Calculated properties

HSE06 run on FeCo₂ (C2/m), (001) surface plane, 4.0-Å-thick slab finished: net magnetic moment μ = 2.3 μB/atom
r2SCAN run on Y₅BSe₄ (I4/m), neutral Se on the B site (SeB), 40-atom supercell finished: average outward displacement of the defect's nearest neighbors = 0.285 angstrom, max. displacement of host atoms = 0.303 angstrom
mBEEF run on La₄MoSeS₂Te₈ (Cm) (remark: doubtful: it includes the strain energy of another functional's geometry) finished: ΔEf = -1.0 eV/atom
r²SCAN+SOC run on NbVC (P3m1) finished: N(E) within ~0.4 eV of EF = 0.525 states/eV per atom
HSE12s run on Mg₃La₄Sc (P4/mmm) finished: N(E) within ~0.2 eV of EF = 0.908 states/eV per atom
PBEsol run on Zr₃Nb₂MoN₆ (P3m1) finished: N(E) within ~0.4 eV of EF = 0.399 states/eV per atom
HSE06 run on YScTa₂Ir₄Sb₄ (Pm) finished: computed Eg = 1.4 eV
r2SCAN run on SrPtWO₆ (P312) (remark: doubtful) finished: electron band mass = 2.53 m_0
vdW-DF-cx run on Ni₂B₂ClF₉ (P1), two solute atoms far from each other (remark: not the ground state) finished: net spin magnetization integrated over the cell = 8 μ_B, highest spin magnetic moment among all atomic sites = 1.726 μ_B
optPBE-vdW run on MgTe (F-43m), Ge substituting for Te, 1 in 16 (remark: doubtful: it includes the strain energy of another functional's geometry) finished: substitution energy E_sub = 3.8 eV
r²SCAN+SOC run on SrLa₂ (I4/mmm), (110) surface plane, 10.6-Å-thick slab finished: work function Φ = 2.6 eV
r2SCAN run on Cu₂ZnSiO₄ (C2/m), (010) surface plane, 7.0-Å-thick slab finished: valence band maximum below the vacuum level = 4.9 eV
r2SCAN run on pentavanadium octasulfide (V₅S₈) (C2/m), Cu incorporated on the S sublattice (Cu(S)) (site 2 of 3), site fraction 1/16 finished: net spin magnetization integrated over the cell = 19 μ_B, highest spin magnetic moment among all atomic sites = 2.000 μ_B
HSE12s run on MgTi5N6 (C2/m), (010) surface, 8.9 Å film finished: computed Eg = 0.0 eV
r2SCAN run on LaSc₅Al₄ (P4/mmm), Ba incorporated on the La sublattice (BaLa), site fraction 1/4 finished: lattice parameter a = 3.386 angstrom, lattice parameter c = 18.94 angstrom, doped-site bond distance d_avg, averaged over the 12 nearest neighbours = 3.557 angstrom, volumetric strain based on volume per atom = 1.153 %
PBEsol run on Zr₃Ti₃Sn₂Si (P6̄2m) finished: C33 = 160.6 GPa, C44 = 91.83 GPa, ν_VRH = 0.266
r2SCAN run on wolframite-type scandium orthotantalate, Se incorporated on the Sc sublattice (SeSc), site fraction 1/4 finished: net spin magnetization integrated over the cell = 1 μ_B
HSE06 run on Sc₃InAl₄N₈ (Cm), Ge incorporated on the Al sublattice (GeAl) (site 4 of 4), site fraction 1/8 (remark: doubtful: it includes the strain energy of another functional's geometry) finished: substitution energy E_sub = 4.6 eV
MACE-MPA-0 (machine-learned potential) run on CaAgAsO₄ (I4̄) finished: Voigt–Reuss–Hill shear modulus = 9.28 GPa, VRH Young's modulus = 26.06 GPa, C11 = 63.47 GPa, C12 = 41.33 GPa, C13 = 40.46 GPa, C33 = 46.36 GPa
r2SCAN run on In₃GaP₂As₂ (P4̄m2), neutral Ga on the As site (GaAs) (site 3 of 3), 32-atom supercell finished: average outward displacement of the defect's nearest neighbors = 0.028 angstrom, max. displacement of host atoms = 0.102 angstrom
r2SCAN run on Al7P2As3Sb2 (R3m) finished: lattice parameter a = 4.071 angstrom, lattice parameter c = 70.04 angstrom
HSE06 run on BeCu₂Br₄ (I4̄2m), (100) surface plane, 5.6-Å-thick slab finished: E_vac − E_CBM = 2.7 eV
HSE06 run on CuAgCdI₄ (C2) finished: cell volume per atom = 37 Å³/atom
r²SCAN+rVV10 run on LaNiGeN (P4/nmm), neutral Ni-on-Ge antisite, 32-atom cell finished: N(E) within ~0.4 eV of EF = 0.464 states/eV per atom
PBEsol run on IrPd₃Al₄ (R3), Ga incorporated on the Al sublattice (GaAl) (next to 6 Al, 2 Ir and 5 Pd), site fraction 1/16 finished: N(E) within ~0.4 eV of EF = 0.386 states/eV per atom
r²SCAN+rVV10 run on Y₂Pt₃AuAl₄ (P4̄m2), neutral Au self-interstitial (Auᵢ), 30-atom supercell, elemental reference states (remark: doubtful: a label or description may not fit the structure that was computed) finished: defect formation energy = 1.6 eV
r2SCAN run on CaLaNi4Ge2 (P-6m2), (11-20) surface, 10.2 Å film finished: work function Φ = 3.6 eV
PBEsol run on Ti₂PtSi₂ (P4/mbm), (100) surface plane, 9.3-Å-thick slab finished: N(E) within ~0.2 eV of EF = 0.840 states/eV per atom
r2SCAN run on orthorhombic perovskite calcium titanium trioxide, (001) surface plane, 10.7-Å-thick slab finished: valence band maximum below the vacuum level = 6.4 eV
MACE-MPA-0 (machine-learned potential) run on In4PAs3 (R-3m) finished: ΔEf = 0.0 eV/atom
HSE06 run on Zr3TiVN5 (Imm2) (remark: not the ground state) finished: net magnetic moment μ = 0.2 μB/atom
TM run on Sc₂ZnGa (P4/mmm), Pb incorporated on the Ga sublattice (PbGa), site fraction 1/8 (remark: doubtful: it includes the strain energy of another functional's geometry) finished: substitution energy E_sub = 0.9 eV